Q: What does r2SCAN, from the Fermi surface give for Ni2Y3 (C2/m)?
A: The average Drude plasma frequency is 2.77 eV.

Q: What does r2SCAN+rVV10, from the Fermi surface give for GeSi2Y5 (Cmcm)?
A: The average Drude plasma frequency is 1.68 eV.

Task: estimate the r2SCAN, from the Fermi surface result for CuGe2La (Cmcm).
Answer: average Drude plasma frequency 3.47 eV

Task: estimate the r2SCAN+rVV10, from the Fermi surface result for CNb2Sb2 (P-3m1).
Answer: average Drude plasma frequency 4.95 eV

Q: What does r2SCAN, from the Fermi surface give for AsNaNi (P4/nmm)?
A: The average Drude plasma frequency is 4.48 eV.

Q: What does r2SCAN, from the Fermi surface give for MnPd2Sn (Fm-3m)?
A: The average Drude plasma frequency is 6.80 eV.

Task: estimate the r2SCAN, from the Fermi surface result for GeMnNb (P-62m).
Answer: average Drude plasma frequency 2.30 eV

Q: What does r2SCAN, from the Fermi surface give for BiNi3S2 (I4/mmm)?
A: The average Drude plasma frequency is 4.20 eV.

Task: estimate the r2SCAN+rVV10, from the Fermi surface result for Pb2PdMo2Se4 (P-3m1).
Answer: average Drude plasma frequency 3.79 eV

Q: What does r2SCAN+rVV10, from the Fermi surface give for In2MoS2 (P-3m1)?
A: The average Drude plasma frequency is 5.13 eV.

Task: estimate the r2SCAN, from the Fermi surface result for Al2Pd5Y (I4/mmm).
Answer: average Drude plasma frequency 4.10 eV

Task: estimate the r2SCAN+rVV10, from the Fermi surface result for PrPtSb (P63mc).
Answer: average Drude plasma frequency 2.27 eV

Task: estimate the r2SCAN+rVV10, from the Fermi surface result for ErCoSi2 (Cmcm).
Answer: average Drude plasma frequency 4.80 eV

Task: estimate the r2SCAN, from the Fermi surface result for Sn3Sr (R-3m).
Answer: average Drude plasma frequency 3.35 eV

Q: What does r2SCAN, from the Fermi surface give for Hf6SbTe (C2)?
A: The average Drude plasma frequency is 1.77 eV.

Q: What does r2SCAN, from the Fermi surface give for Nb6Cu4Ga3 (P212121)?
A: The average Drude plasma frequency is 1.29 eV.